First-principles data

amorphous In-Ga-Zn-O (In:Ga:Zn = 4:2:3), O atom (bonded to 1 In and 2 Zn; 3.23 Å from the defect) at an O vacancy holding one H (charge +1; as H on metal; the missing O was bonded to 2 In and 2 Zn; nearest metals Zn at 1.8 Å, Zn at 1.9 Å, In at 2.0 Å, In at 2.6 Å and In at 3.7 Å) / r2SCAN meta-GGA (remark: such values missed their lab check; a learned potential made the glass) / quadrupole coupling C_Q of ¹⁷O: 5.54 MHz / field-gradient asymmetry η: 0.39
the aqueous half-reaction [MoO2F3(H2O)]⁻ + H⁺ + e⁻ ⇌ [MoOF3(OH)(H2O)]⁻ / PBE0-D3(BJ)/SMD//B3LYP-D4 with 12 explicit outer waters (remark: the method's mean absolute error on like measurements is 0.19 V) / standard reduction potential vs SHE: 0.22 V
free-standing ZrO2 slab (parent phase: polar orthorhombic Pca21, orientation: (101), cation layers: 6), polar axis c, with 3 H2O taken up on each face and 1 × (H⁺ taken off on the positive face and H⁺ added on the negative face) per 37 Å² cell / r2SCAN+rVV10 (remark: not checked against measurements) / mean bond length of O bound to 3 cations (at the polarization's positive face): 2.10 Å / mean Bader charge of O bound to 3 cations (at the polarization's positive face): -1.33 e / mean bond length of OH bound to 1 cation (at the polarization's positive face): 2.01 Å / mean Bader charge of OH bound to 1 cation (at the polarization's positive face): -0.67 e / mean bond length of OH bound to 2 cations (at the polarization's positive face): 2.21 Å / mean Bader charge of OH bound to 2 cations (at the polarization's positive face): -0.70 e
gas-phase dissociative ionization e⁻ + SnH2(NCMe) → SnH2 + MeCN⁺ + 2 e⁻, NCMe: acetonitrile / CCSD(T)//ωB97X-D3(BJ) (remark: not checked against measurements) / thermochemical threshold energy at 0 K: 12.71 eV
amorphous MoO3 with 4.1 OH/nm² (model of the native oxide on Mo), HfCl4 adsorbed, 1.46 nm² cell / transition-state theory on ωB97M-V//r2SCAN+rVV10 (remark: not checked against measurements; one patch of a glass that a learned potential made) / Arrhenius activation energy of molecular desorption (250 °C): 0.98 eV / log10 of the rate constant of molecular desorption in s⁻¹ (150 °C): 5.6 / log10 of the rate constant of molecular desorption in s⁻¹ (250 °C): 7.9 / log10 of the rate constant of molecular desorption in s⁻¹ (350 °C): 9.4 / log10 of the rate constant of molecular desorption in s⁻¹ (450 °C): 10.4
the gas-phase dissociative electron attachment e⁻ + PFCl2 → PFCl + Cl⁻ / CCSD(T)//ωB97X-D3(BJ) (remark: not checked against measurements) / thermochemical threshold energy at 0 K: -0.09 eV
elementary step CHCHCCHCHO* + * → CCHCCHCHO* + H* on Ru(0001) / r2SCAN+rVV10//rev-vdW-DF2 (remark: not checked against measurements) / reaction energy (each species adsorbed separately): -0.29 eV
α-cristobalite SiO2(101) slab with single (Q3) silanols at a coverage of 4.9 nm⁻², C atom (in C11H13Hf; bonded to H, 2 C and Hf; one of 10 alike) of the adsorbed product of the step O-H* + HfCp2Me2 → O-Hf(C5H5)2Me* + CH4, coverage 0.61 per nm² / r2SCAN on r2SCAN+rVV10 geometries (remark: the product may have lower forms) / Bader charge of C (ground state): -0.08 e / Bader charge of C (with the core hole, counting its charge): -1.26 e / adsorbate's gain of Bader electrons with the core hole (which overstates the charge transfer): 0.07 / range of the initial-state C 1s shifts over the like atoms (highest less lowest): 0.26 eV
amorphous GaZnO_x (Ga/Zn = 1/2), Ga atom (bonded to 4 O; 3.24 Å from the defect) at an O vacancy holding one H (charge -1; as H on metal; the missing O was bonded to 2 Ga and 1 Zn; nearest metals Zn at 1.6 Å, Ga at 1.8 Å, Zn at 3.0 Å, Ga at 3.2 Å and Zn at 3.3 Å) / HSE06 on r2SCAN geometries (remark: such values missed their lab check; a learned potential made the glass; metals trap two of the electrons, and in HSE06 such forms are almost never as stable as charge +1) / quadrupole coupling C_Q of ⁷¹Ga: 24.5 MHz
monoclinic diarsenic triselenide (space group P21/c), W at an interstitial site (W_i) / r2SCAN+rVV10 with HSE06 band edges (remark: a lower state may be missing; a charge may not be stable) / highest stable charge: 3 e
3C-carborundum (space group F-43m), Cr atom occupying a Si lattice site (CrSi), neutral, 2 unpaired electrons / PBEsol (partly with r2SCAN force constants) + T-matrix and Boltzmann transport (remark: the same calculation in r2SCAN missed its lab check; leaves out scattering by the defect's spin or reorientation; may not be converged in the phonon mesh; from a small supercell, whose images affect the defect strongly) / threshold defect concentration (lowering the lattice thermal conductivity at 300 K by 10%): 6.4e+18 cm⁻³ / threshold defect concentration (lowering the lattice thermal conductivity at 300 K by 50%): 1.3e+20 cm⁻³
gas-phase dissociative electron attachment e⁻ + AlMe2(O2CH) → AlMe2 + O2CH⁻ / PBE0-D3(BJ)//ωB97X-D3(BJ) (remark: not checked against measurements) / thermochemical threshold energy at 0 K: 2.41 eV
reaction Al(Cp)* → Al* + (Cp)* on Al-terminated θ-CuAl2(001) / optB88-vdW//rev-vdW-DF2 (remark: the same calculation in rev-vdW-DF2 missed its lab check; no saddle was found on the path) / energy of the proposed path's top above the adsorbed reactant: 0.60 eV / energy of the proposed path's top relative to the gas-phase reactant: -0.69 eV
monoclinic B4C (tetraboron carbide) (space group Cm), F at an interstitial site (F_i) / DD-RSH-CAM (remark: a lower state may be missing; this method missed its lab check) / transition level above valence band (+1/-1): 2.98 eV / transition level below conduction band (+1/-1): 1.04 eV
Si (elemental silicon), H–C defect pair (H_i–C_Si), charge 0, C3v symmetry, local vibrational mode: the 2nd highest of 4, a bend or wag of H across its bond to C, 2-fold degenerate / r2SCAN meta-GGA / share of the mode's kinetic energy (on the defect's H): 0.89 / share of the mode's kinetic energy (on the defect's C): 0.10
amorphous Ga2O3, O atom (bonded to 3 Ga; 2.93 Å from the defect) at an O vacancy holding one H (charge +1; as H on metal; the missing O was bonded to 3 Ga; nearest metals Ga at 1.8 Å, Ga at 2.0 Å, Ga at 2.3 Å, Ga at 3.1 Å and Ga at 3.2 Å) / LAK on r2SCAN geometries (remark: such values missed their lab check; a learned potential made the glass) / quadrupole coupling C_Q of ¹⁷O: 5.94 MHz
m-phase ZrO2 (P21/c) with a titanium content of 9.38% of all cations, stress-free, one quasi-random Zr29Ti3O64 cell / DFT (PBEsol) (remark: not checked against measurements) / shortest edge of the pseudocubic cell: 5.099 Å / middle edge of the pseudocubic cell: 5.181 Å / longest edge of the pseudocubic cell: 5.283 Å
amorphous In-Ga-Zn-O (In:Ga:Zn = 2:3:1), H atom (no metal; nearest O at 2.39 and 2.41 Å; H at 0.748 Å) at an O vacancy holding two H (charge +1; as H2; the missing O was bonded to 1 In, 2 Ga and 1 Zn; nearest metals Ga at 2.1 Å, Ga at 2.3 Å, In at 2.4 Å, Zn at 2.8 Å and Ga at 3.4 Å) / HSE06 on r2SCAN geometries (remark: not checked against measurements; a learned potential made the glass; this form is never the stable one in HSE06) / isotropic ¹H hyperfine coupling: 12.5 MHz / principal ¹H hyperfine value (smallest in size): 9.0 MHz / principal ¹H hyperfine value (middle in size): 11.6 MHz / principal ¹H hyperfine value (largest in size): 16.8 MHz
isolated system of one neutral nitrogen atom and one neutral lead atom, lowest electronic state found / scalar-relativistic r2SCAN / highest occupied orbital energy (1.8 Å apart): -5.95 eV / highest occupied orbital energy (2 Å apart): -5.41 eV
polar orthorhombic (Pca21) Hf0.5Zr0.5O2 with La on 6.25% of the cation sites, Ti on 3.12% of the cation sites and compensating vacancies on 1.56% of the O sites, stress-free, one quasi-random Zr15Hf14La2TiO63 cell / DFT (PBEsol) (remark: not checked against measurements) / mean optical permittivity: 5.37
gaseous GeH3 / ωB97M-V//PBE0-D3(BJ) / ground-state spin multiplicity: 2
ion-pair production of Cl⁻ and the loosely bound complex [GeH2]⁺ from GeH2Cl by electron impact in the gas phase / ωB97M-V//ωB97X-D3(BJ) (remark: not checked against measurements) / thermochemical threshold energy at 0 K: 8.13 eV
gas-phase dissociative ionization e⁻ + AlMe(AsH3) → AlMe⁺ + AsH3 + 2 e⁻ / B2GP-PLYP-D3(BJ)//ωB97X-D3(BJ) (remark: not checked against measurements) / thermochemical threshold energy at 0 K: 7.79 eV
GaAs (gallium monoarsenide), native As interstitial (As_i), in its lowest form at each charge / DD-r2SCAN / lowest principal value of the elastic dipole (positive if it expands the crystal) (charge -1, Fermi level at the valence band top): 9.1 eV / middle principal value of the elastic dipole (positive if it expands the crystal) (charge -1, Fermi level at the valence band top): 12.7 eV / highest principal value of the elastic dipole (positive if it expands the crystal) (charge -1, Fermi level at the valence band top): 18.1 eV